Calculations on Ag<sub>3</sub>CuAl<sub>2</sub> in P3m1, #156 with PET-OMAD-S (machine-learned potential) yield an arithmetic mean of the Voigt and Reuss shear moduli of 21.87 GPa, an isotropic Young's modulus in the Voigt–Reuss–Hill (VRH) scheme of 61.46 GPa, an elastic modulus C<sub>11</sub> of 158.7 GPa, an elastic modulus C<sub>12</sub> of 96.61 GPa, an elastic modulus C<sub>13</sub> of 70.52 GPa and an elastic modulus C<sub>33</sub> of 178.9 GPa.
Calculations on CoGaGe in F-43m, #216 with PET-OMat-S (machine-learned potential) yield an arithmetic mean of the Voigt and Reuss shear moduli of 37.35 GPa, an isotropic Young's modulus in the Voigt–Reuss–Hill (VRH) scheme of 100.9 GPa, an elastic modulus C<sub>11</sub> of 155.9 GPa, an elastic modulus C<sub>12</sub> of 91.36 GPa, an elastic modulus C<sub>44</sub> of 41.16 GPa and a polycrystalline Poisson's ratio ν (Hill average) of 0.351.
Calculations on LiCuSi4P6 in Cm with PBEsol yield an arithmetic mean of the Voigt and Reuss shear moduli of 44.44 GPa, an isotropic Young's modulus in the Voigt–Reuss–Hill (VRH) scheme of 113.7 GPa, an ω<sub>max</sub>(Γ) of the simulation cell of 520.0 1/cm, a mixing energy relative to CuSi<sub>2</sub>P<sub>3</sub> and LiSi<sub>2</sub>P<sub>3</sub> in the Imm2 structure of 5.455 meV/atom, a polycrystalline Poisson's ratio ν (Hill average) of 0.279 and a polycrystalline longitudinal sound velocity of 7.179 km/s.
With PET-OMat-S (machine-learned potential), we obtain for Cr<sub>3</sub>Co<sub>4</sub>Ge<sub>2</sub> in P-3m1, #164 an arithmetic mean of the Voigt and Reuss shear moduli of 55.81 GPa, an isotropic Young's modulus in the Voigt–Reuss–Hill (VRH) scheme of 151.2 GPa, an elastic modulus C<sub>11</sub> of 275.8 GPa, an elastic modulus C<sub>12</sub> of 131.3 GPa, an elastic modulus C<sub>13</sub> of 102.3 GPa and an elastic modulus C<sub>33</sub> of 334.6 GPa.
Calculations on Sc<sub>2</sub>Cl<sub>2</sub>IBr<sub>3</sub> in P1, #1 with PET-MAD-S 1.6+D3(BJ) (machine-learned potential) yield an arithmetic mean of the Voigt and Reuss shear moduli of 7.17 GPa, an isotropic Young's modulus in the Voigt–Reuss–Hill (VRH) scheme of 18.09 GPa, an ω<sub>max</sub>(Γ) of the simulation cell of 323.7 1/cm, a mixing energy relative to ScClI<sub>2</sub> and ScClBr<sub>2</sub> in the C2/m structure of 2.995 meV/atom and a polycrystalline Poisson's ratio ν (Hill average) of 0.261.
Calculations on MoNbPd<sub>4</sub> in Pmmm, #47 with PET-OMAD-S (machine-learned potential) yield an arithmetic mean of the Voigt and Reuss shear moduli of 95.93 GPa, an isotropic Young's modulus in the Voigt–Reuss–Hill (VRH) scheme of 252.0 GPa, a polycrystalline Poisson's ratio ν (Hill average) of 0.314, a polycrystalline longitudinal sound velocity of 5.561 km/s, an isotropic aggregate V<sub>S</sub> of 2.898 km/s and a Θ<sub>D</sub> (elastic) of 392.4 K.
Calculations on La2IrRh in Fm-3m with PET-OMat-S (machine-learned potential) yield an arithmetic mean of the Voigt and Reuss shear moduli of 11.90 GPa, an isotropic Young's modulus in the Voigt–Reuss–Hill (VRH) scheme of 34.19 GPa, an elastic modulus C<sub>11</sub> of 114.0 GPa, an elastic modulus C<sub>12</sub> of 77.61 GPa, an elastic modulus C<sub>44</sub> of 8.89 GPa and a polycrystalline Poisson's ratio ν (Hill average) of 0.436.
With PET-OMAD-S (machine-learned potential), we obtain for ScZr<sub>2</sub>ZnCu<sub>2</sub>Al<sub>3</sub> in Amm2, #38 an arithmetic mean of the Voigt and Reuss shear moduli of 51.02 GPa, an isotropic Young's modulus in the Voigt–Reuss–Hill (VRH) scheme of 131.7 GPa, a polycrystalline Poisson's ratio ν (Hill average) of 0.290, a polycrystalline longitudinal sound velocity of 5.571 km/s, an isotropic aggregate V<sub>S</sub> of 3.028 km/s and a Θ<sub>D</sub> (elastic) of 394.2 K.